TiTaSi2 (Immm), (100) surface, 3.6 Å film; PBEsol; work function φ: 3.8 eV
L12 AlFe3, (111) slab, 8.3 Å thick film; LDA; near-Fermi-level density of states (DOS, window half-width ≈ 0.2 eV): 0.875 states/eV per atom; electron spin polarization in an energy window around EF: -51.34 %; maximum site-projected spin moment: 2.508 μ_B
D022 VNi3 (I4/mmm); PBEsol; near-Fermi-level density of states (DOS, window half-width ≈ 0.2 eV): 0.659 states/eV per atom; average band velocity magnitude at EF: 2.744 10⁵ m/s
boron phosphide, (110)-oriented slab, t ≈ 10 Å, outermost P atoms replaced with Sb; PBE; work function φ: 3.8 eV
SnGe6C (P3m1), substitutional In impurity at the Sn site, 1 out of 4; PBE (remark: doubtful: it includes the strain energy of another functional's geometry); ΔE_sub: -0.1 eV
Sb2SSeTe (P21/m), (010) slab, 4.1 Å thick film; PBE; IP: 5.1 eV
In3GaSe3S (P3m1), substitutional Sn impurity at the Ga site, 1 in every 4, with -1.6% equibiaxial strain parallel to (0001) in the ordered crystal's frame; PET-OMat-S+D3(BJ) (machine-learned potential); ΔE_sub: 0.8 eV
lanthanum yttrium niobium oxide (LaY2NbO7) (Cmcm); PBE; ΔHf: -3.4 eV per atom
rock-salt SrS (Fm-3m), (001) surface, 17.7 Å film; PET-OMAD-S (machine-learned potential); surface energy: 0.4 J/m2
LiIn intermetallic (Pm-3m), (110) slab, 9.4 Å thick film; r2SCAN+D4 (remark: doubtful: it includes the strain energy of another functional's geometry); surface energy: 0.5 J/m2
CdZn3S2Se2 (P3m1); PET-OMat-S+D3(BJ) (machine-learned potential); bulk modulus B0: 63 GPa
Cd2SSe (Pmc21), (010) surface, 7.3 Å film; PET-OMat-S (machine-learned potential); surface energy: 0.2 J/m2